Computed values

Calculations on ScCl3 adsorbed on the Al/Sc-terminated (111) surface of Al3Sc precovered with Al at 16.4 nm⁻² (1.16 nm² of surface per periodic cell) with rev-vdW-DF2 (remark: the surface itself rearranges) yield a shortest adsorbate-to-substrate Sc–Al bond distance of 2.88 Å, a shortest adsorbate-to-substrate Cl–Al bond distance of 2.31 Å and a longest Sc-Cl bond length in the adsorbate of 2.55 Å.